According to r2SCAN, tetragonal La$_2$Au$_4$Ga$_3$Si (P-4m2, tetragonal) has an electronic DOS at the Fermi energy of 0.46 per eV per atom.
At the r2SCAN level, orthorhombic BaLaGe (Cmcm, orthorhombic) shows an electronic DOS at the Fermi energy of 0.095 per eV per atom.
According to r2SCAN, orthorhombic NbVRhPt (Pmmm, orthorhombic) has an electronic DOS at the Fermi energy of 0.64 per eV per atom.
At the r2SCAN level, Mg3Rh2PtIn3 (P-62m) shows an electronic DOS at the Fermi energy of 0.40 per eV per atom.
At the r2SCAN level, monoclinic Y$_6$GeTe$_2$S$_3$ (C2/m, monoclinic) shows an electronic DOS at the Fermi energy of 0.36 per eV per atom.
According to r2SCAN+rVV10, hexagonal InTaS$_2$ (P6$_3$/mmc, hexagonal) has an electronic DOS at the Fermi energy of 0.36 per eV per atom.
At the r2SCAN level, YAsSe (Pnma) shows an electronic DOS at the Fermi energy of 0.005 per eV per atom.
At the r2SCAN level, orthorhombic Dy$_2$RuB$_6$ (Pbam, orthorhombic) shows an electronic DOS at the Fermi energy of 0.084 per eV per atom.
According to r2SCAN, trigonal CaPd$_6$Bi$_2$ (P-3m1, trigonal) has an electronic DOS at the Fermi energy of 0.49 per eV per atom.
According to r2SCAN+rVV10, tetragonal Sn$_4$S$_5$ (I4/m, tetragonal) has an electronic DOS at the Fermi energy of 0.37 per eV per atom.
According to r2SCAN, monoclinic Nb$_2$Pd$_8$Pt (C2/m, monoclinic) has an electronic DOS at the Fermi energy of 0.64 per eV per atom.
According to r2SCAN, monoclinic CaPd$_3$P$_2$ (C2/m, monoclinic) has an electronic DOS at the Fermi energy of 0.38 per eV per atom.